Computed values

1. third transition state in the aqueous cleavage of the Ga-O bond of Ga(OH)2(H2O)-OSi(OH)3 (a cluster model of a silicate of Ga) by H2O2 (keeping its O-O bond), 3 further explicit waters, etchant at 1 mol/L, a path on which the metal first binds the new group; at this point: 2 H transfers: ωB97M-V/SMD//B3LYP-D4 WBI(Ga–O_leaving) 0.47, intrinsic atomic orbital partial charge on the central gallium atom 1.37 e, IAO charge on the leaving O -0.91 e